Simulation summary

1. clean palladium (111) surface, reaction N2H4 → NH2* + NH2* (dissociative adsorption), 1.05 nm² supercell: r2SCAN+rVV10 (remark: r2SCAN+rVV10's magnetism here may be an artefact) Bader charge of reacting Pd (TS) 0.19 e